Task: estimate the r²SCAN result for Fe7Pt6 (R-3m).
Answer: E_f -0.19 eV per atom

Task: estimate the r2SCAN+rVV10 result for Sb₃NS₃ (P6₃/m, hexagonal).
Answer: E_f -0.13 eV per atom

Task: estimate the r²SCAN result for Hf4FeZn3 (P4/mmm).
Answer: E_f -0.22 eV per atom

Q: What does r2SCAN+rVV10 give for Nb3SIBr6 (P3m1)?
A: The E_f is -1.13 eV per atom.

Q: What does r2SCAN+U give for In₂USnBr₈ (P1̄, triclinic)?
A: The E_f is -1.12 eV per atom.

Task: estimate the r²SCAN result for Sr₂ZnF₆ (P2₁/c, monoclinic).
Answer: E_f -3.64 eV per atom

Q: What does r²SCAN give for Ca₈PdAu₂ (C2/m, monoclinic)?
A: The E_f is -0.45 eV per atom.

Task: estimate the r²SCAN result for CaAg(SeO₃)₂ (C2/c, monoclinic).
Answer: E_f -1.28 eV per atom